DFT results

Calculations on an O atom (bonded to 2 In and 1 Zn; 3.73 Å from the defect) at interstitial H (charge -1; as a hydroxyl; nearest metals Zn at 2.3 Å, Zn at 2.6 Å, Zn at 2.6 Å, In at 2.7 Å and Zn at 2.9 Å) in amorphous InGaZnO<sub>4</sub> generated with a cooling rate of 3 K/ps with r²SCAN (remark: such values missed their lab check; a learned potential made the glass; metals trap two of the electrons, and in HSE06 such forms are almost never as stable as charge +1; includes a lasting rearrangement of the glass) yield a nuclear quadrupole coupling constant C_Q of ¹⁷O of 4.74 MHz and a quadrupolar asymmetry parameter η<sub>Q</sub> of 0.39.